the reaction CH3* → CH2* + H* on Si-terminated ZrSi2(021) (axes c < a < b) was studied in r²SCAN+rVV10//rev-vdW-DF2 (remark: the same calculation in rev-vdW-DF2 missed its lab check), where its activation barrier from the adsorbed reactant equals 1.15 eV.